First-principles data

Calculations on the aqueous cleavage of the Si-O bond of Si(OH)-O at a bridgehead of the cage Si(OSiH2O)3SiH (a cluster model of SiO2) by acid hydrolysis with H3O⁺ (associative attack at 1 molar etchant, with 3 more water molecules included explicitly) with ωB97M-V/SMD//B3LYP-D4 (remark: this method missed its lab check; probably too high, as the hydronium must stay beside the bond) yield a free energy of the pre-reaction complex with respect to the isolated reactants at 25 °C of 41.7 kJ/mol, a ΔG<sub>TS1</sub> referenced to the separate reactants (Si–O bond making and H transfer, T = 25 °C) of 85.8 kJ/mol, a ΔG of the first intermediate (adduct) vs. separated reactants at 25 °C of 81.4 kJ/mol, a G(TS2) − G(separated reactants) for H transfer at 25 °C of 89.1 kJ/mol, a Gibbs energy ΔG of the 2nd intermediate (addition complex) relative to the infinitely separated reactants at 25 °C of 82.6 kJ/mol and a TS3 free energy vs. free reactants (H transfer with Si-O bond rupture, 25 °C) of 92.7 kJ/mol.
With r2SCAN+rVV10, we obtain for the band of the O-H stretch of OH bonded to Ge (3 modes per cell) at the reacting site before the step O-H* + MoO2Cl2 → O-MoO2Cl* + HCl on OH/H-terminated Ge(100)-(2×1) (one of each per dimer, all OH on the same side of the dimer row) (1.3 nm² per periodic cell) an intensity-weighted band centre (harmonic) of 3758 cm⁻¹, a fundamental frequency in the Morse oscillator model of 3570 cm⁻¹ and a harmonic freq. (deuterated, H → D) of 2736 cm⁻¹.
Calculations on the gas-phase ligand-exchange TS for AlH(CH<sub>3</sub>)<sub>2</sub> + SiH<sub>2</sub>I<sub>2</sub> → AlH(CH<sub>3</sub>)I + SiH<sub>2</sub>ICH<sub>3</sub> (singlet reaction channel) with ωB97X-D3(BJ) yield a length of the developing silicon–carbon bond of 2.17 Å and a Mayer bond order of the forming Si-C bond of 0.64.
Calculations on Co on Hf's site in HfZrO4 in Pc (net spin 4 μB at charge -1 and 3 μB at charge -2) with HISS (remark: the host also self-traps holes; such values missed their lab check) yield a FWHM at 0 K of the luminescence from hole capture by a centre of charge -2 of 0.52 eV.